We ran r2SCAN+rVV10 on alpha-quartz GeO2 and found that its net moment is 0.00 μB per atom.

We ran rev-vdW-DF2 on MgSn2F6 in Pmn2_1, orthorhombic and found that its volume is 15.6 Å³ per atom.

When Rh3IrW2O12 in Cmm2, orthorhombic is calculated with r2SCAN+U, the net moment is 0.00 μB per atom.

We ran r2SCAN with the coupling to phonons on Nb5Mo3 in Im-3m, cubic (spin-orbit: if heavy) and found that its Sommerfeld coefficient γ in r2SCAN, with any correction for spin-orbit coupling is 20.51 mJ/(mol K²).

When Sc2MgB6 in Pbam, orthorhombic is calculated with DFT-r2SCAN, the density is 3.32 g/cm³, the energy above competing phases is 63 meV/atom, the cohesive energy is 5.82 eV/atom and the states at Fermi level is 0.19 per eV per atom.

When TiVO3 in C2/m, monoclinic is calculated with r2SCAN+U with independent particles and r2SCAN+U's gap, at long wavelengths, the long-wave birefringence by independent particles is 1.100 and the long-wave refractive index by independent particles is 3.24.

When BaMgHgSb2 in Pnma, orthorhombic (temperature: 600, bands: hse06, carriers: electrons, doping: 19) is calculated with perturbation theory (r2SCAN), the electronic permittivity, as AMSET was given it is 14.4.

When Sr3HgHf2Zr2O12 in R-3, rhombohedral is calculated with DFT-r2SCAN, the density is 7.28 g/cm³, the energy above competing phases is 45 meV/atom and the cohesive energy is 6.48 eV/atom.

When IrZnTl2 in P42/mnm is calculated with DFT-r2SCAN, the bulk modulus is 93 GPa.

We ran HSE06, with r2SCAN's spin-orbit correction on Ba2GeP2N6 in C222_1, orthorhombic (wavelength: 248, thickness: 2000, diameter: 50, bias: 3, gap: HSE06, bands: semilocal) and found that its calculated band gap in the photodiode is 4.53 eV.

Experimentally, Cs2Cd3Te4 (Ibam) has a band gap of 2.45 eV (single crystal, direct, undoped). When Cs2Cd3Te4 in Ibam, orthorhombic is calculated with DFT-HSE06, the calculated band gap is 2.49 eV.

When a (1 2 0)-oriented surface of MgGaAsTe in Pca2_1, orthorhombic is calculated with r2SCAN+rVV10, the surface energy is 0.54 J/m².

When Ta2CAs2 in R-3m, rhombohedral is calculated with rev-vdW-DF2, the net moment is 0.00 μB per atom.

Experimentally, CdTe (F-43m) has a thermal conductivity of 0.06 W/(cm K) (298 K, approximate value). We ran DFT-r2SCAN on wurtzite CdTe (temperature: 300) and found that its lattice thermal conductivity in its best direction at 300 K by the Boltzmann equation in r2SCAN is 5.09 W/(m K), its mean lattice thermal conductivity with one isotope of each element at 300 K by the Boltzmann equation in r2SCAN is 4.83 W/(m K), its share of the heat-carrying phonons' scattering that is by four-phonon collisions at 300 K by the Boltzmann equation in r2SCAN is 30.6 %, its free path beyond which half of the heat is carried at 300 K by the Boltzmann equation in r2SCAN is 112.7 nm, its lattice thermal conductivity along a at 300 K by the Boltzmann equation in r2SCAN is 4.61 W/(m K) and its lattice thermal conductivity along b at 300 K by the Boltzmann equation in r2SCAN is 4.61 W/(m K).

We ran DFT-r2SCAN on Co3RhSn3Ge3Te6 in R-3, rhombohedral and found that its lattice thermal conductivity along a at 300 K by the Boltzmann equation in r2SCAN is 3.39 W/(m K), its lattice thermal conductivity along b at 300 K by the Boltzmann equation in r2SCAN is 3.39 W/(m K), its lattice thermal conductivity along c at 300 K by the Boltzmann equation in r2SCAN is 3.12 W/(m K), its free path beyond which half of the heat is carried at 300 K by the Boltzmann equation in r2SCAN is 73.2 nm, its mean lattice thermal conductivity with one isotope of each element at 300 K by the Boltzmann equation in r2SCAN is 3.37 W/(m K) and its share of the heat-carrying phonons' scattering that is by four-phonon collisions at 300 K by the Boltzmann equation in r2SCAN is 6.0 %.

We ran DFT-r2SCAN on LaNiSb in F-43m, cubic and found that its density is 7.37 g/cm³, its energy above competing phases is 88 meV/atom and its cohesive energy is 4.64 eV/atom.

We ran r2SCAN+U on PbNiO2 in C2/c, monoclinic and found that its volume is 17.9 Å³ per atom.

We ran DFT-r2SCAN on Sr3Mg2CdZn3Sb6 in P3m1 and found that its volume is 28.9 Å³ per atom.

When a (0 1 0)-oriented surface of HgBeTe2 in Pna2_1, orthorhombic (same facet, different termination) is calculated with r2SCAN+rVV10, the surface energy is 0.35 J/m².

When Hf2ZrGeO8 in I-42m, tetragonal is calculated with PBE0, the band gap by PBE0 is 6.78 eV.

When ZnSiS3 in P42/mnm (temperature: 300) is calculated with Boltzmann equation in r2SCAN, the mean lattice thermal conductivity at 300 K by the Boltzmann equation in r2SCAN is 7.10 W/(m K), the lattice thermal conductivity in r2SCAN at 300 K in the worst direction is 6.90 W/(m K), the ratio of the best direction's lattice thermal conductivity to the worst's at 300 K by the Boltzmann equation in r2SCAN is 1.10, the mean width of the phonons, as a share of their frequency, at 300 K by the Boltzmann equation in r2SCAN is 1.18 % and the share of the lattice thermal conductivity that is tunnelling between modes at 300 K by the Boltzmann equation in r2SCAN is 1.61 %.

When KWO3 in Pm-3m, cubic is calculated with DFT-r2SCAN, the shear modulus is 137 GPa and the Young's modulus is 343 GPa.

We ran r2SCAN+U on the (0001) surface of NiSiTeO6 in P312 and found that its surface energy is 0.92 J/m².

When Cs2RbBiTe3 in P213 is calculated with r2SCAN+rVV10, the shear modulus is 5 GPa and the Young's modulus is 12 GPa.